First-principles data

| compound | space group | case | method | a-axis lattice constant [Å] | unit cell dimension b [Å] | c [Å] | mean distance between the dopant and its 8 nearest neighbours [Å] | change in average atomic volume [%] |
|---|---|---|---|---|---|---|---|---|
| BaLaF<sub>5</sub> | C2/c, No. 15 | substitutional potassium on the barium site, 1 in 6 | DFT-r2SCAN | 4.527 | 16.80 | 6.110 | 2.794 | 0.298 |